[r²SCAN] LiLaGe [P63/mmc]: volume = 24 Å³/atom
[r2SCAN+rVV10] TlC4Cl [No. 1]: volume = 17 Å³/atom